At the HSE06 level, CsFeMoO5 (space group Pnma, No. 62) shows a theoretical band gap of 4.16 eV.
According to r²SCAN, Ba2SnMo2N4 (space group P-1) has a density of 5.68 g/cm³, an energy above competing phases of 82 meV/atom, a cohesive energy of 4.94 eV/atom and a states at Fermi level of 0.25 per eV per atom.
According to r²SCAN, NiPd7Te (space group Amm2) has a formation energy of -0.11 eV per atom.
At the r²SCAN+U level, NiPd2F6 (space group Pbcn, No. 60) shows a largest atomic moment of 1.72 μB, a magnetisation of 0.00 T and a lead of parallel spins over the best other order of -69.3 meV per magnetic atom.
According to HSE06, with r²SCAN's spin-orbit correction, InGaSeS (space group R3m, No. 160) (light: sun, lifetime: 1, gap: HSE06, bands: semilocal) has a theoretical band gap in the cell of 1.69 eV.
At the r²SCAN+U level, KNa2Tl5Co4W4O20 (space group P1, No. 1) shows a gain of a spin spiral over the lowest collinear order of 3.3 meV per magnetic atom, a twist of the spin spiral of 303 ° per nm and a period of the spin spiral of 12 Å.
According to r²SCAN+U, Ce2Cl4F (space group Ama2, No. 40) (remark: not an altermagnet, but too close in energy to one to be ranked) has a spin polarisation of a current along its best direction of 0.00 %, a largest altermagnetic splitting of 0.00 eV and a mean altermagnetic splitting of 0.000 eV.
According to r²SCAN+rVV10, KYP2O7 (space group P2_1/c, No. 14) has a theoretical band gap of 5.75 eV.
At the r²SCAN+U level, Fe3GaO6 (space group P-1) shows a density of 5.03 g/cm³ and an energy above competing phases of 29 meV/atom.
At the HSE06 level, perovskite ScCrO3 shows a theoretical band gap of 4.34 eV.
At the r²SCAN level, BaTa3Zn5 (space group P-3m1) (remark: the magnetic order is undecided) shows a largest atomic moment of 0.12 μB, a magnetisation of 0.00 T and a size of the spin polarisation at Fermi level of 4 %.
At the r²SCAN+rVV10 level, Sc2SnTe5 (space group C2/m, No. 12) shows a volume of 31.6 Å³ per atom.
According to r²SCAN, Rb2W2O3(O2)4·3H2O (space group P-1, No. 2) has a shear modulus of 10 GPa and a Young's modulus of 27 GPa.
According to r²SCAN, V2Mn3C3 (space group R-3m, No. 166) (nonmagnetic calculation) has a density of 6.75 g/cm³, a cohesive energy of 5.26 eV/atom and a states at Fermi level of 0.858 per eV per atom.
At the r²SCAN level, LuScV2Ge2 (space group I4mm) shows a formation energy of -0.68 eV per atom.
At the a learned potential, harmonic, on a structure that the potential relaxed and DFT didn't level, TlGaSe2 (space group I-4m2, No. 119) shows a lowest optical phonon at Γ (negative if imaginary) by a learned potential of 45 cm⁻¹, a highest phonon at Γ without the LO shift by a learned potential of 269 cm⁻¹, a lowest phonon among the waves that double the cell (negative if imaginary) by a learned potential of 27 cm⁻¹, a most imaginary phonon (negative, or 0 if there is none) by a learned potential of 0 cm⁻¹, a top of the phonon spectrum by a learned potential of 299 cm⁻¹ and a mean phonon frequency by a learned potential of 122 cm⁻¹.